Ta10Mo2Ni3 in Cmmm, no. 65
functional: r2SCAN
theoretical energy gap: 0.00 eV

BiCdO2I in Cmcm, no. 63
functional: r²SCAN+rVV10
volume: 20.6 Å^3/atom

RbFeMoF6 in I-4m2, no. 119
functional: r²SCAN+U
volume: 15.9 Å^3/atom

Sc2V5O8 in C222, no. 21
functional: r²SCAN+U
theoretical energy gap: 0.80 eV